First-principles data

crystal; symmetry; method; B_0 [GPa]
ZrNbCGa; P-3m1; PBEsol; 162
TaW3; Ama2, no. 40; PBEsol; 288
Al6C6Ca2Mg; P-31m, no. 162; PBEsol; 132
In2Al2PBi3; P-4m2; PET-OMAD-S (machine-learned potential); 43
CuInNi; Imma, no. 74; PBEsol; 113
Ba2H4Pd; I4/mmm, no. 139; PET-MAD-S 1.6 (machine-learned potential); 30
Li2BeS2; Ibam; PBEsol; 47
Zr4Ti2O3; C2/m; SevenNet-0 (machine-learned potential); 213
Cr7Ge; Pm-3, no. 200; PET-OMat-S (machine-learned potential); 219
Al4MgY; Immm, no. 71; SevenNet-l3i5 (machine-learned potential); 64
As2Sc3Zr; P-4m2, no. 115; PET-MAD-S 1.6 (machine-learned potential); 83
Zr4TiMoN6; P3m1; PBEsol; 284
K2TeO4 (potassium tellurate(VI)); I4/mmm, no. 139; PBEsol; 70
BaHfSb2; R-3m; HSE06; 53
CrFe4Cu; F-43m; PET-OMat-S (machine-learned potential); 131
CsKS; P4_2/mmc, no. 131; PET-OMAD-S (machine-learned potential); 17